formula; theory; remark; Cu-C distance in the transition state (breaking bond) [Å]; net Bader charge on the adsorbate in the transition state [e]; zero-point correction to the forward barrier [eV]
reaction Cu(P(CH3)3)(Cp)* → Cu(P(CH3)3)* + (Cp)* on Al/Cu-terminated θ-CuAl2(101); rev-vdW-DF2; the saddle has no imaginary mode on a rigid slab; 2.54; -0.72; 0.00